gas-phase insertion pathway from RuOF4 + SiH2 to RuO(SiH2F)F3; ωB97X-D3(BJ); Ru–F bond distance (reacting bond, first reactant) 1.83 Å; MBO of the reacting Ru–F bond in reactant 1 0.83; Ru Hirshfeld charge (first reactant) 1.00 e
post-reaction complex for the gas-phase ligand metathesis RuF5 + AlH3 → RuHF4 + AlH2F, quartet PES; ωB97X-V (remark: a structure keeps a stray imaginary mode); length of the Ru–F bond that is cleaved in the reaction 3.88 Å; Ru-F Mayer bond order (bond broken by the reaction) 0.00; length of the Al–H bond that is cleaved in the reaction 3.43 Å; Al-H Mayer bond order (bond broken by the reaction) 0.00; ruthenium–hydrogen distance for the bond that the reaction forms 1.53 Å; Mayer bond order of the Ru–H bond formed in the reaction 0.97
post-reaction complex for the gas-phase ligand metathesis RuOF4 + Al(CH3)3 → RuO(CH3)F3 + Al(CH3)2F, 2S+1 = 1; ωB97X-D3(BJ); length of the Ru–F bond that is cleaved in the reaction 2.24 Å; Ru-F Mayer bond order (bond broken by the reaction) 0.32; length of the Al–C bond that is cleaved in the reaction 4.34 Å; Al-C Mayer bond order (bond broken by the reaction) 0.00; ruthenium–carbon distance for the bond that the reaction forms 2.05 Å; Mayer bond order of the Ru–C bond formed in the reaction 1.01